Computed values

At the HSE06 hybrid DFT level, Na5HF4 in C2/m (+1% biaxial strain in the (010) plane) shows a V/N of 13 Å³/atom.